At the r2SCAN+rVV10 level, AlMe2(OiPr) adsorbed on hydroxylated hexagonal La2O3(0001), with 10.0 OH per nm² (not dissociated, surface concentration 0.83E14 cm-2) (remark: one of several forms of this termination; the surface is metastable, as it has a lower form) shows a shortest interfacial O-La bond, adsorbate O to substrate La of 2.81 Å, a shortest interfacial Al-O bond, adsorbate Al to substrate O of 1.80 Å, a closest H···O hydrogen-bonding contact, surface O-H as donor of 2.26 Å, a largest Δd(Al-O) on adsorption of 0.113 Å, a largest Δd(Al-C) on adsorption of 0.047 Å and a largest Δd(C-O) on adsorption of 0.016 Å.